Calculated properties

* Ni2CoSbO6 [P1]: r²SCAN+U formation energy per atom -1.34 eV/atom
* MgTiTeO6 [P-31c]: DFT (r2SCAN) formation energy per atom -2.25 eV/atom
* La3Co2Zn9 [Immm]: DFT (r2SCAN) formation energy per atom -0.24 eV/atom
* Mg2CuAgAs2 [Pm]: DFT (r2SCAN) formation energy per atom -0.32 eV/atom
* Ba3Cu4Al4 [I-43m]: DFT (r2SCAN) formation energy per atom -0.14 eV/atom
* LaY3Mg4 [P4/mmm]: DFT (r2SCAN) formation energy per atom -0.11 eV/atom
* SmScGe2O7 [C2]: DFT (r2SCAN) formation energy per atom -2.78 eV/atom
* Ta4NbRu [Cmmm]: DFT (r2SCAN) formation energy per atom -0.24 eV/atom
* Ba4Mg3In [P4/mmm]: DFT (r2SCAN) formation energy per atom -0.17 eV/atom
* Sr4FeIrO8 [Cmmm]: r²SCAN+U formation energy per atom -2.44 eV/atom
* Ba3Ag4Au4 [Immm]: DFT (r2SCAN) formation energy per atom -0.51 eV/atom
* L12 LaSn3 [Pm-3m]: DFT (r2SCAN) formation energy per atom -0.56 eV/atom [measured: formation enthalpy = -60.25 kcal/mol (AuCu3 type, 298 K, DTA)]
* Co2Ni9Ga [P4/mmm]: DFT (r2SCAN) formation energy per atom -0.08 eV/atom
* Pt2SbAs [P3m1]: DFT (r2SCAN) formation energy per atom -0.37 eV/atom
* K2PdF5 [P4/mmm]: DFT (r2SCAN) formation energy per atom -2.33 eV/atom
* Dy7Ir2Te2 [Imm2]: DFT (r2SCAN) formation energy per atom -1.06 eV/atom
* MnPt3Ga [C2/c]: DFT (r2SCAN) formation energy per atom -0.60 eV/atom
* NbRh2 [Pnma]: DFT (r2SCAN) formation energy per atom -0.53 eV/atom
* ZnFeP2O7 [P-1]: r²SCAN+U formation energy per atom -2.24 eV/atom
* TaCoRuIr [Pmmm]: DFT (r2SCAN) formation energy per atom -0.37 eV/atom
* BaZnWF7 [P2_1/c]: r²SCAN+U formation energy per atom -3.07 eV/atom
* Cs3LiCo2Br8 [P-3m1]: r²SCAN+U+rVV10 formation energy per atom -1.43 eV/atom
* GdScH2Cl4 [P-6m2]: r²SCAN+rVV10 formation energy per atom -1.96 eV/atom
* La8S11 [Cmcm]: r²SCAN+rVV10 formation energy per atom -2.49 eV/atom